Computed values

## OH_ads → H_ads + O_ads on NbSi₂(101̄2), Si-terminated
optB88-vdW//rev-vdW-DF2 results
remark: not checked against measurements; the surface itself rearranges
reaction energy E_rxn, non-interacting separate adsorbates: -0.75 eV

## reaction Mo(CH3NCH2)(N(CH3)2)3* → Mo(N(CH3)2)3* + CH3NCH2* on Mo(110)
optB88-vdW//rev-vdW-DF2 results
remark: this method puts whole depositions too far uphill
reaction energy E_rxn, non-interacting separate adsorbates: -1.20 eV

## Cl-covered Rh(111) (1.0 Cl atoms per nm² on the terrace), etch step *RhCl2 + *Cl → RhCl3(g) (the Rh is an adatom, and takes Cl from the terrace), 0.99 nm² cell
r²SCAN+rVV10 results
remark: not checked against measurements; r2SCAN+rVV10's magnetism here may be an artefact; the open-shell product is less sure
ΔE_rxn (to separated products): 5.59 eV
ΔE_des of the gaseous product: 5.20 eV
desorption energy of the gaseous product from its lowest adsorbed form found: 5.27 eV

## clean (0001) surface of ruthenium, reaction HfCl4 → HfCl3* + Cl* at a full inhibitor layer of trimethoxy(propyl)silane (bound by Si(nPr)(OMe)3 → SiC6H15O3* + ½ H2; 1.9 per nm²), 1.57 nm² cell
r²SCAN+rVV10 results
remark: not checked against measurements; the inhibitors move aside, over an unknown barrier
energy of the adsorbed products relative to the separated reactants: -2.17 eV

## reaction of adsorbed H₂ with adsorbed Cl to form adsorbed HCl and adsorbed H on cobalt (0001)
r²SCAN+rVV10//rev-vdW-DF2 results
remark: not checked against measurements
reaction energy E_rxn, non-interacting separate adsorbates: 1.16 eV

## AlHF₂* → AlF₂* + H* on Ir(111)
RPBE//rev-vdW-DF2 results
remark: this method puts whole depositions too far uphill; a bond is so stretched that an adsorbate may be little more than its pieces
reaction energy E_rxn, non-interacting separate adsorbates: 0.13 eV

## bond scission in MoO(NH₂)Cl₂* to give MoOCl₂* and NH₂* on a β-Mo₂N(001) slab terminated by Mo and N atoms
r²SCAN+rVV10//rev-vdW-DF2 results
remark: this method puts whole depositions too far uphill
reaction energy E_rxn, non-interacting separate adsorbates: 0.86 eV

## hydroxylated monoclinic HfO2(-111), with 2.3 terminal OH and 2.3 bridging OH per nm², reaction OH* + CF3COOH → O2CCF3* + H2O (surface group's replacement), 1.31 nm² cell
RPBE//r²SCAN+rVV10 results
remark: not checked against measurements
energy of reaction between isolated reactants and isolated products: -0.48 eV
reaction energy at the most stable site found, from separated reactants to separated products: -0.68 eV
reaction energy excluding product desorption (separated reactants to adsorbed products): -0.89 eV
energy of desorption of the gaseous product: 0.41 eV

## TiN(111), with a full layer of NH in the places of the next N, reaction N-H* + MoO2Cl2 → N-MoO2Cl* + HCl (first ligand exchange), 0.93 nm² cell
r²SCAN+rVV10 results
remark: not checked against measurements; other bonds change too
reaction energy excluding product desorption (separated reactants to adsorbed products): -1.24 eV

## dissociation of adsorbed TiCl₄ into adsorbed TiCl₃ and Cl on Si/Ti-terminated C54 TiSi₂(131) (a < b < c setting)
rev-vdW-DF2 results
remark: this method puts whole depositions too far uphill
reaction energy E_rxn, non-interacting separate adsorbates: -1.00 eV

## SiH₃I_ads → SiH₂I_ads + H_ads step on the Ru/Si-terminated surface of CsCl-type RuSi(110)
r²SCAN+rVV10//rev-vdW-DF2 results
remark: not checked against measurements; a pose with a barely broken bond is lower
reaction energy E_rxn, non-interacting separate adsorbates: -0.02 eV

## reaction Al(N(CH3)2)(CH3)2* → Al(N(CH3)2)(CH3)* + CH3* on Al-terminated γ-TiAl(110)
rev-vdW-DF2 results
remark: this method puts whole depositions too far uphill
reaction energy E_rxn, non-interacting separate adsorbates: -0.06 eV

## amorphous Ta₂O₅ film surface with an areal OH density of 4.7/nm², reaction O-H* + SiMe3(NMe2) → O-SiMe3* + HNMe2 (SiMe3(NMe2) = (dimethylamino)trimethylsilane), 1.27 nm² cell
ωB97M-V//r²SCAN+rVV10 results
remark: not checked against measurements; one patch of a glass that a learned potential made; the slab has a lower form
energy of the adsorbed products relative to the separated reactants: -1.64 eV
ΔE, separated reactants → separated products: -1.14 eV
energy required to desorb the gaseous product: 0.51 eV

## reaction NiCp(NO)* → Ni(Cp)* + NO* on Si-terminated NiSi2(111)
RPBE//rev-vdW-DF2 results
remark: this method puts whole depositions too far uphill; the surface itself rearranges
reaction energy E_rxn, non-interacting separate adsorbates: -0.32 eV

## As₂Se₃ in non-crystalline form, reaction As-As + H2O → As-OH + H-As of one molecule with one As-As bond, lowest found in a search over such bonds
r²SCAN+rVV10 results
remark: this method missed its lab check on reaction energies; a learned potential made the glass
net reaction energy E_rxn (reference: molecule in vacuum and empty glass matrix, negative values favorable): 0.28 eV

## amorphous MgSiO3, reaction Si-O + HF → Si-F + H-O of one molecule with one Si-O bond, at one 1.61 Å bond picked as typical, with the attacked Si bonded to 4 O, and the leaving O to 2 Si and 1 Mg at angles of 126° and 130° to the bond
r²SCAN on r²SCAN+rVV10 geometries results
remark: the same calculation in r2SCAN+rVV10 missed its lab check on reaction energies; a learned potential made the glass; other bonds change too; the search is unsure in glasses with a metal; the attacked bond doesn't fully break
net reaction energy E_rxn (reference: molecule in vacuum and empty glass matrix, negative values favorable): 0.21 eV

## amorphous HfAl2O5, reaction Al-O + H2O → Al-OH + H-O of one molecule with one Al-O bond, at one 1.71 Å bond picked for a low transition state, with the attacked Al bonded to 4 O, and the leaving O to 2 Al and 1 Hf at angles of 123° and 128° to the bond
PBE0-D3(BJ) on r²SCAN+rVV10 geometries results
remark: the same calculation in r2SCAN+rVV10 missed its lab check on reaction energies; a learned potential made the glass; other bonds change too; the search is unsure in glasses with a metal; the attacked bond doesn't fully break
net reaction energy E_rxn (reference: molecule in vacuum and empty glass matrix, negative values favorable): 0.03 eV

## clean (111) surface of copper, reaction SiMe3(NHSiMe3) → hmds* + H* (by N-H scission; SiMe3(NHSiMe3) = hexamethyldisilazane), 0.88 nm² cell
RPBE//r²SCAN+rVV10 results
remark: not checked against measurements
ΔE, separated reactants → adsorbed products, annealed surface: 2.66 eV

## the reaction SiH2F2* → SiH2F* + F* on Si-terminated CoSi2(111)
rev-vdW-DF2 results
remark: not checked against measurements
reaction energy E_rxn, non-interacting separate adsorbates: -0.39 eV

## phosphosilicate glass with one P to eight Si (modelled as Si32P4O74), reaction P-O + HCl → P-Cl + H-O of one molecule with one P-O bond, mean over 3 typical bonds
r²SCAN on r²SCAN+rVV10 geometries results
remark: the same calculation in r2SCAN+rVV10 missed its lab check on reaction energies; the glass is a bond-switching model
net reaction energy E_rxn (reference: molecule in vacuum and empty glass matrix, negative values favorable): 0.97 eV

## bare W(110), reaction Mo(C6H6)2 → C12H11Mo* + H* (by C-H scission) at a full inhibitor layer of (dimethylamino)trimethylsilane (bound by SiMe3(NMe2) → SiC5H14N* + ½ H2; 2.0 per nm²), 1.48 nm² cell
r²SCAN+rVV10 results
remark: not checked against measurements; a structure isn't fully relaxed; no path to this product was searched; the inhibitors move aside, over an unknown barrier
energy of the adsorbed products relative to the separated reactants: -1.91 eV

## surface reaction MoO₂Br₂* + SiCl₃* ⟶ MoO₂Br* + SiBrCl₃* on the Si-terminated tetragonal MoSi₂(112) slab
r²SCAN+rVV10//rev-vdW-DF2 results
remark: this method puts whole depositions too far uphill; the surface itself rearranges
reaction energy E_rxn, non-interacting separate adsorbates: 0.34 eV

## bare β-Si₃N₄(0001) surface, reaction HfCl4 → HfCl3* + Cl* (dissociative adsorption), 1.50 nm² cell
RPBE//r²SCAN+rVV10 results
remark: not checked against measurements; other bonds change too
E(product) − E(separated reactants): -3.46 eV

## bond-breaking step that turns adsorbed CH₃F into adsorbed CH₃ plus fluorine adatom on Al/Rh-terminated RhAl(110)
r²SCAN+rVV10//rev-vdW-DF2 results
remark: not checked against measurements
reaction energy E_rxn, non-interacting separate adsorbates: -1.34 eV

## amorphous SiO2 with 4.1 OH per nm², reaction [C2H3O2]* + Hf(MeCp)2Me2 → Me* + [C2H3O2]Hf(MeCp)2Me (Hf(MeCp)2Me2 = dimethylbis(methylcyclopentadienyl)hafnium) at a full inhibitor layer of acetic acid (bound by AcOH + OH* → C2H3O2* + H2O; 3.4 per nm²), 1.45 nm² cell
ωB97M-V//r²SCAN+rVV10 results
remark: not checked against measurements; one patch of a glass that a learned potential made; the slab has a lower form
energy of the adsorbed products relative to the separated reactants: -1.48 eV

## H-covered Si(001)-(2×1) whose reaction site has one Ge atom directly underneath, reaction SiH2(g) + H* → SiH3* (insertion in a surface bond) at a surface Si atom, 2.36 nm² cell
rev-vdW-DF2//r²SCAN+rVV10 results
remark: not checked against measurements; a structure isn't fully relaxed
E(product) − E(separated reactants): -2.75 eV

## Si(100)-(2×1), with one H on each dimer atom, reaction Si-H* + Si2Cl6 → Si-Si(SiCl3)Cl2* + HCl, 1.18 nm² cell
rev-vdW-DF2//r²SCAN+rVV10 results
remark: not checked against measurements
energy of the adsorbed products relative to the separated reactants: 0.30 eV
ΔE, separated reactants → separated products: 0.29 eV
energy required to desorb the gaseous product: -0.02 eV

## Al(C₂H₅)F* → AlF* + C₂H₅* on Al/Ni-terminated NiAl(110)
rev-vdW-DF2 results
remark: this method puts whole depositions too far uphill
reaction energy E_rxn, non-interacting separate adsorbates: 0.76 eV

## PO_ads → O_ads + P_ads on Al₃Ti(110), Al-terminated
optB88-vdW//rev-vdW-DF2 results
remark: not checked against measurements
reaction energy E_rxn, non-interacting separate adsorbates: -1.77 eV